Computed values

## TaMoO4 (P-6m2), Ga substituting for Mo, 1 in 4
r2SCAN+rVV10 results
remark: doubtful
density of states within about 0.4 eV of the Fermi level: 0.474 states/eV per atom

## tetragonal BaNi2As2, (100)-oriented surface, 8.2 Å thick
PBEsol results
surface energy: 0.8 J/m2

## monoclinic SnSi5Ge5C (No. 6), neutral Ge self-interstitial (Ge(i)), 24-atom host supercell, chemical potentials taken from the elemental phases
PBEsol results
defect formation energy: 0.7 eV

## orthorhombic TiVSi4 (No. 38)
revPBE results
energy of formation: -0.4 eV/atom

## H2P2ZrO6 (P-3m1), sheet, 2 layers
PET-MAD-S 1.6+D3(BJ) (machine-learned potential) results
cleavage energy: 0.3 J/m2

## Os (P63/mmc), Ru substituting for Os, 1 in 36
LAK results
density of states within about 0.4 eV of the Fermi level: 0.548 states/eV per atom

## Ta2NbC3 (P-3m1), neutral Nb vacancy, 24-atom cell
PBE results
density of states within about 0.4 eV of the Fermi level: 0.277 states/eV per atom

## monoclinic ordered GeS0.5Te0.5 (No. 6), neutral Te-site vacancy (VTe), supercell of 32 atoms
PBEsol results
mean outward shift of the defect site's first shell of neighbours: -0.150 Å
largest shift of a host atom: 0.548 Å

## orthorhombic ordered NiGe0.5Si0.5 (No. 25)
PBE results
energy of formation: -0.3 eV/atom

## tetragonal ordered Ta0.5Nb0.5Al3 (No. 123)
PBEsol results
density of states within about 0.4 eV of the Fermi level: 0.162 states/eV per atom

## 1T-hafnium diselenide (No. 164)
PET-OMat-S+D3(BJ) (machine-learned potential) results
shear modulus (Hill average): 28.85 GPa
Young's modulus (Hill average): 69.67 GPa
elastic constant C11: 123.1 GPa
elastic constant C12: 27.23 GPa
elastic constant C13: 11.38 GPa
elastic constant C33: 49.79 GPa

## orthorhombic In2NAs (No. 31), (100)-oriented surface, 5.8 Å thick
HSE06 results
ionization energy: 5.6 eV

## orthorhombic Nb8C5N (No. 65)
PBEsol results
remark: doubtful: it includes the strain energy of another functional's geometry
energy of formation: -0.7 eV/atom

## thortveitite-type Cd2As2O7 (C2/m), (110) surface, 11.1 Å film
PBE results
electron affinity: 5.4 eV

## diniobium carbide, thin (10-10)-oriented layer, thickness ≈ 8 Å, Ta substituted for the outermost Nb
PBE results
mean distance to the nearest neighbour: 2.149 Å
height between the outermost atoms: 6.738 Å
distance from a replaced site to the nearest atom of the rest of the film: 2.098 Å

## NbSiC2 (P63mc), neutral Nb vacancy, 32-atom cell
LDA results
density of states within about 0.4 eV of the Fermi level: 0.284 states/eV per atom